Calculated properties

Q: What does DFT-LDA give for LaTiBN in P4/nmm, no. 129?
A: The computed electronic band gap is 0.00 eV.